Calculations on the Ge<sub>Si</sub>-H<sub>i</sub> associate in β-Si<sub>3</sub>N<sub>4</sub> (net spin 1 μB at charge -2 and 0 μB at charge -3, in a metastable form at charge -2) with DD-r2SCAN (remark: it has rearranged away from the named sites; one charge is never the lowest (negative U); the pair isn't bound at some charges) yield a ΔQ (-2/-3) of 3.55 amu^½ Å and a maximum atomic displacement between charge states -2 and -3 of 0.53 Å. With DD-r2SCAN, we obtain for the point defect Au<sub>Si</sub> in zincblende SiC (net spin 2 μB at charge +1 and 3 μB at charge 0) a ΔQ (+1/0) of 0.56 amu^½ Å and a maximum atomic displacement between charge states +1 and 0 of 0.05 Å. Calculations on P on O's site in β-Ga2O3 (C2/m) (on the O site with 4 Ga neighbours at a mean 2.01 Å, net spin 0 μB at charge +5 and 1 μB at charge +4) with r2SCAN (remark: it has rearranged away from the named sites; the same atoms are lower as another defect; one charge is never the lowest (negative U); an unsure charge correction) yield a ΔQ (+5/+4) of 4.12 amu^½ Å and a maximum atomic displacement between charge states +5 and +4 of 0.40 Å. Calculations on the point defect C<sub>O</sub> in B4 ZnO (net spin 0 μB at charge +4 and 1 μB at charge +3) with HISS (remark: the same atoms are lower as another defect; one charge is never the lowest (negative U); an unsure charge correction) yield a ΔQ (+4/+3) of 6.30 amu^½ Å and a maximum atomic displacement between charge states +4 and +3 of 0.38 Å.